crystal; space group; theory; remark; excess enthalpy over a mechanical mixture of I-4 Ag2AlBSe4 and I-4 Ag2AlBTe4 [meV/atom]
Ag2AlBTeSe3; P1; HSE06 hybrid DFT; doubtful: it includes the strain energy of another functional's geometry; 12.72